Q: What does r2SCAN meta-GGA give for trigonal ytterbium oxysulfide (No. 164) (remark: the magnetic order is undecided)?
A: The net moment is 0.00 μB per atom.

Q: What does r2SCAN+U+rVV10 give for orthorhombic manganese iodide (No. 33)?
A: The net moment is 0.00 μB per atom.

Q: What does r2SCAN meta-GGA give for orthorhombic Sc$_{3}$HfGeSi$_{7}$ (No. 25)?
A: The net moment is 0.00 μB per atom.

Task: estimate the r2SCAN meta-GGA result for trigonal Li$_{2}$MgFeH$_{6}$ (No. 164).
Answer: net moment 0.00 μB per atom

Q: What does r2SCAN+rVV10 give for monoclinic molybdenum(VI) oxide (No. 14)?
A: The net moment is 0.00 μB per atom.

Task: estimate the r2SCAN+rVV10 result for tetragonal Be$_{3}$MnTe$_{4}$ (No. 121).
Answer: net moment 0.00 μB per atom

Q: What does r2SCAN+rVV10 give for orthorhombic Li$_{10}$Tl$_{2}$S$_{7}$ (No. 25)?
A: The net moment is 0.00 μB per atom.

Task: estimate the r2SCAN meta-GGA result for tetragonal KMnCrTe$_{2}$ (No. 119).
Answer: net moment 0.00 μB per atom

Q: What does HSE06 hybrid DFT give for rock-salt calcium telluride (No. 225)?
A: The net moment is 0.00 μB per atom.

Task: estimate the GGA-PBE result for hexagonal RbWF$_{7}$ (No. 186).
Answer: net moment 0.00 μB per atom

Q: What does r2SCAN meta-GGA give for trigonal Tm$_{6}$O$_{7}$Se$_{2}$ (No. 164) (remark: 4f moments left out)?
A: The net moment is 0.00 μB per atom.

Task: estimate the r2SCAN meta-GGA result for tetragonal TiNi$_{6}$Ga (No. 123) (remark: the magnetic order is undecided).
Answer: net moment 0.07 μB per atom

Task: estimate the optB86b-vdW result for BaPdS3 (P63/mmc).
Answer: net moment 0.00 μB per atom

Task: estimate the r2SCAN meta-GGA result for RbPaS3 (Pm-3m).
Answer: net moment 0.00 μB per atom

Q: What does GGA-PBE give for orthorhombic Rh$_{5}$Ga$_{3}$ (No. 55)?
A: The net moment is 0.00 μB per atom.

Q: What does PBE0 give for tetragonal Rb$_{3}$TlF$_{6}$ (No. 139)?
A: The net moment is 0.00 μB per atom.